1. ordered AlAs$_{0.5}$Sb$_{0.5}$ (R3m, no. 160): PET-OMAD-S (machine-learned potential) atomic volume 25.9 Å³/atom
2. SrPbTiSnO$_{6}$ (R3m, no. 160): MACE-MPA-0 (machine-learned potential) atomic volume 13.2 Å³/atom